Simulation summary

Mo(110) at a terrace loading of 0.9 F/nm², etch step *MoF4 + *F → MoF5(g) (the Mo is an adatom, and takes F from the terrace), 1.12 nm² cell by RPBE//r2SCAN+rVV10 (remark: not checked against measurements; the open-shell product is less sure) => overall barrier (largest rise from any state to a later one, desorption included) 3.07 eV
methyl-functionalized amorphous SiO2 (model of SiOCH) with 2.8 Si-CH3/nm² and 1.4 OH/nm², reaction O-H* + Ru(chd)(CO)3 → O-Ru(CO)3(chd·H)* (Ru(chd)(CO)3 = tricarbonyl(1,3-cyclohexadiene)ruthenium) at a full inhibitor layer of butylphosphonic acid (bound by BuPO3H2 + OH* → PC4H10O3* + H2O; 0.7 per nm²), 1.45 nm² cell, gas at 10 Pa by transition-state theory on optB88-vdW//r2SCAN+rVV10 (remark: not checked against measurements; a higher saddle may lie on the way; an unconfirmed saddle; one patch of a glass that a learned potential made; the slab may have a lower form; with estimated vibrations) => log10 of the rate constant of the reaction from the adsorbed state in s⁻¹ (250 °C) -18.3
amorphous InGaZnO4 of low density (5.53 g/cm³), O atom (bonded to 2 In and 2 Zn; to 2 In and 1 Zn without the defect; 3.69 Å from the defect) at interstitial H (charge +1; as a hydroxyl; nearest metals In at 2.6 Å, In at 2.6 Å, In at 2.7 Å, Ga at 2.8 Å and Ga at 2.8 Å) by DFT-r2SCAN (remark: not checked against measurements; a learned potential made the glass; includes a lasting rearrangement of the glass; without the cell's charged background, about 0.2 eV higher per unit of positive charge; with the core hole its sign may differ) => initial-state O 1s binding-energy shift (relative to its element's mean in the defect-free film) 0.16 eV, initial-state O 1s binding-energy shift (relative to the same atom without the defect) 0.23 eV
bare monoclinic HfO2(001) by HSE06//r2SCAN+rVV10 (remark: the surface is metastable, as it has a lower form; a thin slab's edges, which may be those of its other face) => valence band maximum relative to the vacuum level -8.09 eV, conduction band minimum relative to the vacuum level -2.76 eV
hydroxyl-covered monoclinic ZrO2(-111) with a bridging OH density of 4.5 × 10¹⁴ cm⁻², surface O atom (bonded to H and Zr, and to Si of the adsorbate; 0.9 Å above the adsorbate-free surface's top heavy atom) beside reacted SiHCl3 (split into Cl2HSi (on O and Zr) and Cl (on Zr)), coverage 0.75 per nm² by HSE06 ΔSCF on r2SCAN+rVV10 geometries (remark: its lab check passed, but had no case like this; other products may be lower) => core-level O 1s binding energy (from the vacuum level of the adsorbate-free surface, calibrated to one measured line) 537.28 eV, core-level O 1s binding-energy shift (relative to the substrate's own line) 2.64 eV
reaction Ru(C2H5)Cp(CO)2* → Ru(cyclo[CCHCHCHCH])(C2H5)(CO)2* + H* on Ru(10-11) by harmonic transition-state theory on RPBE//rev-vdW-DF2 (remark: a ligand is bound by another atom than usual; a pose with a barely broken bond is lower) => log10 of the backward rate constant in s⁻¹ (300 °C, per site at unit coverages) -2.7
CF adsorbed on Cl-terminated Si(100)-(2×1) with one Cl per dimer atom, coverage 0.85 per nm², reacted: its C on 2 Si, inserted into a surface bond, and in the surface 1 Si-Si bond opened by rev-vdW-DF2//r2SCAN+rVV10 (remark: not checked against measurements; other products may be lower) => reactive adsorption energy from the gas (negative if exothermic) -3.15 eV
an O vacancy holding one H in amorphous In-Ga-Zn oxide (In:Ga:Zn = 5:1:6), mean over sites, Fermi level at the conduction band minimum, against ½O2 and ½H2 by HISS (remark: a learned potential made the glass; not checked against measurements) => formation energy (charge +1) 3.22 eV
gaseous AlBr3, name: aluminium tribromide by PBE0-D3(BJ)//ωB97X-D3(BJ) (remark: not checked against measurements) => vertical electron affinity 0.39 eV, adiabatic electron affinity 1.63 eV, anion vertical detachment energy 2.75 eV
4-atom Cu cluster on β-Si3N4(0001) with 6.0 Si-H and 6.0 NH per nm², lowest form found, unreacted with the surface by HSE06+D3(BJ)//r2SCAN+rVV10 (remark: the same calculation in r2SCAN+rVV10 missed its lab check; rests on an intact structure that is metastable against reacting with the surface) => binding energy per atom against isolated adatoms (positive if bound) 1.21 eV, binding energy per atom against free atoms (positive if bound) 1.81 eV, energy to split into adsorbed clusters of 2 and 2 atoms 0.51 eV
Rh (Fm-3m), cleavage along a (111) plane decorated with N interstitials, 4.0 N per nm² or 1 per 4 primitive cells of the plane, neutral cell, cut between atomic planes 2.19 Å apart by DFT-r2SCAN => traction (at a rigid opening of 0.25 Å) 25.0 GPa, traction (at a rigid opening of 0.45 Å) 28.6 GPa, traction (at a rigid opening of 0.65 Å) 25.8 GPa, traction (at a rigid opening of 0.9 Å) 19.7 GPa, traction (at a rigid opening of 1.4 Å) 9.85 GPa, traction (at a rigid opening of 2.2 Å) 3.06 GPa
β-Ga2O3 (C2/m), Fe on Ga's site, charge +1, spin 2, on the Ga site with 6 O at a mean 2.00 Å, about C1 symmetry, nucleus: O with 2 Ga at 1.84 to 1.94 Å and 1 Fe at 1.96 Å, 1.96 Å from the atom with the most spin by DFT-HSE06 (remark: the ground state is unsure) => isotropic ¹⁷O hyperfine coupling a -20.9 MHz, axial ¹⁷O hyperfine coupling b (A∥ = a + 2b) -4.41 MHz, quadrupole coupling eQVzz/h of ¹⁷O 4.52 MHz, field-gradient asymmetry η 0.50, net spin on the atom (in its Voronoi cell) 0.183 electrons, net s spin on the atom (in its PAW sphere) 0.011 electrons
single In adatom on suspended graphene with a six-atom vacancy formed by removing one hexagonal ring by HSE06+rVV10 on r2SCAN+rVV10 geometries (remark: the same calculation in r2SCAN+rVV10 missed its lab check) => binding energy (at its deepest site, against the free atom, positive if bound) 5.35 eV, energy relative to an adatom on the pristine sheet (at its deepest site) -4.41 eV
gaseous Cu(NMe2), name: (dimethylamido)copper by CCSD(T)//ωB97X-D3(BJ) (remark: not checked against measurements) => vertical ionization energy 7.08 eV, vertical electron affinity 0.78 eV, adiabatic electron affinity 0.83 eV, anion vertical detachment energy 0.96 eV
diffusion of the Sc self-interstitial along the Σ11 (113)[1-10] symmetric tilt grain boundary in L12 Al3Sc by DFT-PBEsol (remark: not checked against measurements; a path might leave an antisite behind; may depend on the cell's width; the defect's lowest form includes an antisite, and might come apart) => migration barrier in the easiest direction minus the bulk's 0.83 eV, migration barrier in the easiest direction minus the bulk's, plus the segregation energy -1.24 eV
gaseous AlBr3(CO), name: tribromo(carbonyl)aluminium by ωB97X-D3(BJ) => zero-point energy 0.306 eV, lowest harmonic wavenumber 50 cm-1, highest harmonic wavenumber 2323 cm-1
bare W(110) versus amorphous SiO2 with 4.1 OH per nm², initial uptake of (cyclopentadienyl)tris(dimethylamido)hafnium after the inhibitor thiophene (100 Pa; a full layer wherever it stays), precursor at 10 Pa by transition-state theory on rev-vdW-DF2//r2SCAN+rVV10 (no better than guessing on published processes) (remark: this method missed its lab check on sticking probabilities; first steps on ideal surfaces, not a film's selectivity; one patch of a glass that a learned potential made; the slab has a lower form; this approach missed its lab check on selectivity; uptake on W(110) is rough) => log10 of the uptake rate on W(110) over that on SiO2 (150 °C) -13.1, log10 of the uptake rate on W(110) over that on SiO2 (250 °C) -12.7, log10 of the uptake rate on W(110) over that on SiO2 (350 °C) -12.4
OH-terminated amorphous Al2O3 (7.2 OH nm⁻²), GaCl3 adsorbed on a full inhibitor layer of (dimethylamino)trimethylsilane (bound by SiMe3(NMe2) + H* → SiC3H9* + C2H7N; 2.7 per nm²), less one molecule per cell,, 1.11 nm² cell, gas at 10 Pa by transition-state theory on HSE06-D3(BJ)//r2SCAN+rVV10 (remark: not checked against measurements; one patch of a glass that a learned potential made; the slab has a lower form; with estimated vibrations) => log10 of the equilibrium fractional coverage by the intact molecule, ignoring reactions (250 °C) 0.0
polar orthorhombic Hf0.5Zr0.5O2 (space group Pca2₁), (111) film at 0% biaxial strain, one quasi-random Hf16Zr16O64 cell, uniform polarization reversal with oxygen crossing the cation planes, through Pbcm by DFT-PBEsol (remark: not checked against measurements) => switching barrier 155.5 meV per formula unit, spontaneous polarization (half the charge switched along c) 66.9 μC/cm²
the aqueous cleavage of the Zr-O bond of Zr(OH)3-OZr(OH)3 (a cluster model of ZrO2) by HF2⁻, 3 further explicit waters, etchant at 1 mol/L, a path on which the metal first binds the new group by r2SCAN-D4/SMD//B3LYP-D4 (remark: this method missed its lab check; includes the metal's uptake of water; the metal may hold too few waters; forms with a further bridge, which can be much lower, were left out) => Gibbs energy of the third intermediate relative to the separated reactants (with the bond whole and a new group other than water on the metal, 25 °C) -116.8 kJ/mol, Gibbs energy of the fourth transition state relative to the separated reactants (2 H transfers, 25 °C) -85.9 kJ/mol, Gibbs energy of the fourth intermediate relative to the separated reactants (with the bond whole and a new group other than water on the metal, 25 °C) -87.6 kJ/mol, Gibbs energy of the fifth transition state relative to the separated reactants (Zr-O breaks, 25 °C) -73.1 kJ/mol, Gibbs energy of the product complex relative to the separated reactants (25 °C) -100.3 kJ/mol
ordinary near-interface As–As bond in Al2O3/In0.5Ga0.5As(001) (As-terminated substrate), 1.2 Å into the In0.5Ga0.5As from interface 2, the lower As-terminated (001) face of In0.5Ga0.5As against Al2O3, total charge 0, reaction: As-As + H2O → As-OH + H-As by DFT-r2SCAN (remark: one path at one site in one model; an end point may not be fully relaxed; a doubtful saddle; no saddle lies above both ends; more than one step, with one saddle converged; the path dips below its start; only H's modes are counted; not checked against measurements) => zero-point correction to the forward barrier (with hydrogen) -0.090 eV, zero-point correction to the forward barrier (with deuterium) -0.064 eV, zero-point correction to the reverse barrier (with hydrogen) 0.000 eV, zero-point correction to the reverse barrier (with deuterium) 0.000 eV, zero-point correction to the reaction energy (with hydrogen) -0.090 eV, zero-point correction to the reaction energy (with deuterium) -0.064 eV
O vacancy in the vicinity of the a-SiO2/a-Al2O3 interface, 2.1 Å into the amorphous Al2O3 from interface 2, at a site bonded to 3 Al by TASK (remark: one site in one model; includes a wider rearrangement of the stack; not converged with the cell's size; a lower structure may be missing; the same calculation in HSE06 missed its lab check) => effective correlation energy U (charge +1) -2.02 eV
bare Si0.5Ge0.5(100), with buckled dimers (p(2×2)) versus amorphous SiO2 with 4.1 OH per nm², initial uptake of SiHCl3 with no inhibitor, precursor at 10 Pa by transition-state theory on optB88-vdW//r2SCAN+rVV10 (no better than guessing on published processes) (remark: r2SCAN+rVV10 missed its lab check on sticking probabilities; first steps on ideal surfaces, not a film's selectivity; one patch of a glass that a learned potential made; the limits are for a further step that takes 1 s or no time; the slab has a lower form; this approach missed its lab check on selectivity) => lower limit of log10 of the uptake rate on bare SiGe over that on SiO2 (600 °C) 1.2, upper limit of log10 of the uptake rate on bare SiGe over that on SiO2 (600 °C) 2.8
Ge-doped β-Ga2O3 (C2/m, 1.67% of Ga sites substituted, 6.3×10²⁰ cm⁻³), periodic array of neutral dopants, site beside 4 O, at the undoped r2SCAN lattice, site symmetry m, no spin-orbit coupling by LAK on r2SCAN geometries (remark: the same calculation in HSE06 missed its lab check; another form is close in energy, and other methods may prefer it) => optical effective mass along a (undoped host with as many electrons in rigid bands) 0.400 m_e, optical effective mass along b (undoped host with as many electrons in rigid bands) 0.393 m_e, optical effective mass normal to a and b (undoped host with as many electrons in rigid bands) 0.386 m_e